formula; system; theory; shortest centre–ligand Cu–N bond length [Å]; r_max(Cu–N), central atom to ligand [Å]; d_Cu-S (central atom-ligand bond) [Å]; intrinsic atomic orbital (IAO) charge of the central Cu atom [e]; QTAIM charge on the central Cu [e]
gaseous Cu(nacnac)(SMe2); nacnac: N,N'-dimethyl-2,4-pentanediiminato; PBE0-D3(BJ); 1.925; 1.928; 2.146; 0.63; 0.56